DFT results

compound	symmetry	theory	result
Ti6Ru7Sb3	P3m1	r²SCAN	current spin polarisation (positive for majority spin) 0.0 %; lowest plasma frequency ωp along any direction 0.96 eV; intraband plasma frequency maximised over crystal directions 1.22 eV; bulk resistivity times mean free path, ρ0λ 45.4 10⁻¹⁶ Ω m²; product of bulk resistivity and mean free path along the most favourable axis 45.1 10⁻¹⁶ Ω m²; resistivity × electron MFP, worst axis 46.0 10⁻¹⁶ Ω m²
Lu2Ir2Al	Immm	r2SCAN+rVV10	current spin polarisation (positive for majority spin) 0.0 %; √⟨v_F²⟩ 5.58 10⁵ m/s; lowest plasma frequency ωp along any direction 2.84 eV; bulk resistivity times mean free path, ρ0λ 18.9 10⁻¹⁶ Ω m²; product of bulk resistivity and mean free path along the most favourable axis 11.0 10⁻¹⁶ Ω m²; resistivity × electron MFP, worst axis 30.2 10⁻¹⁶ Ω m²
1T-TaS2	P-3m1	r²SCAN	current spin polarisation (positive for majority spin) 0.0 %; lowest plasma frequency ωp along any direction 2.37 eV; intraband plasma frequency maximised over crystal directions 5.75 eV; bulk resistivity times mean free path, ρ0λ 13.1 10⁻¹⁶ Ω m²; product of bulk resistivity and mean free path along the most favourable axis 9.7 10⁻¹⁶ Ω m²; resistivity × electron MFP, worst axis 42.5 10⁻¹⁶ Ω m²
NiCuBe2	Fm-3m	r²SCAN	current spin polarisation (positive for majority spin) 0.0 %; lowest plasma frequency ωp along any direction 8.55 eV; intraband plasma frequency maximised over crystal directions 8.55 eV; average ρλ product 5.8 10⁻¹⁶ Ω m²; product of bulk resistivity and mean free path along the most favourable axis 5.8 10⁻¹⁶ Ω m²; resistivity × electron MFP, worst axis 5.8 10⁻¹⁶ Ω m²
orthorhombic H4 La1 Ru1	Ama2	r2SCAN+rVV10	current spin polarisation (positive for majority spin) 0.0 %; √⟨v_F²⟩ 6.15 10⁵ m/s; lowest plasma frequency ωp along any direction 0.74 eV; bulk resistivity times mean free path, ρ0λ 28.2 10⁻¹⁶ Ω m²; product of bulk resistivity and mean free path along the most favourable axis 9.9 10⁻¹⁶ Ω m²; resistivity × electron MFP, worst axis 550.5 10⁻¹⁶ Ω m²
orthorhombic La4 Pt3 Si1	Pmn2_1	r²SCAN	current spin polarisation (positive for majority spin) 0.0 %; lowest plasma frequency ωp along any direction 1.23 eV; intraband plasma frequency maximised over crystal directions 1.94 eV; bulk resistivity times mean free path, ρ0λ 46.6 10⁻¹⁶ Ω m²; product of bulk resistivity and mean free path along the most favourable axis 31.3 10⁻¹⁶ Ω m²; resistivity × electron MFP, worst axis 66.9 10⁻¹⁶ Ω m²
tetragonal H4 Hf1 Nb2	I4_1/a	r²SCAN	current spin polarisation (positive for majority spin) 0.0 %; lowest plasma frequency ωp along any direction 3.21 eV; intraband plasma frequency maximised over crystal directions 3.82 eV; bulk resistivity times mean free path, ρ0λ 14.9 10⁻¹⁶ Ω m²; product of bulk resistivity and mean free path along the most favourable axis 13.4 10⁻¹⁶ Ω m²; resistivity × electron MFP, worst axis 19.4 10⁻¹⁶ Ω m²
rhombohedral Ru7 Sb3 Ti5	R3m	r²SCAN	current spin polarisation (positive for majority spin) -18 %; lowest plasma frequency ωp along any direction 0.80 eV; intraband plasma frequency maximised over crystal directions 1.56 eV; bulk resistivity times mean free path, ρ0λ 45.9 10⁻¹⁶ Ω m²; product of bulk resistivity and mean free path along the most favourable axis 37.4 10⁻¹⁶ Ω m²; resistivity × electron MFP, worst axis 84.1 10⁻¹⁶ Ω m²